DFT results

Task: estimate the r²SCAN on r²SCAN+rVV10 geometries result for intact adsorbed CF3 on H-covered Ru(0001) (θ = 1 ML, fcc sites) (coverage = 0.99/nm2) (remark: at best metastable, as a reacted form is lower).
Answer: adsorbate-modified work function 5.54 eV

Q: What does r²SCAN on r²SCAN+rVV10 geometries give for intact adsorbed BH3 on TiSi2(001) (Strukturbericht C54, clean surface) (coverage = 0.64/nm2) (remark: the thin slab distorts; the surface is metastable, as it has a lower form; a bond of the surface opens)?
A: The adsorbate-modified work function is 4.03 eV.

Task: estimate the r²SCAN on r²SCAN+rVV10 geometries result for intact adsorbed 2,2,6,6-tetramethyl-3,5-heptanedione (enol) on clean Cu(111) (coverage = 0.67/nm2).
Answer: adsorbate-modified work function 3.79 eV

Q: What does r²SCAN on r²SCAN+rVV10 geometries give for the adsorbed product of the step ZnEt2 → ZnEt* + Et* on clean TiN(100) (coverage = 0.86/nm2) (remark: the product may have lower forms)?
A: The adsorbate-modified work function is 3.41 eV.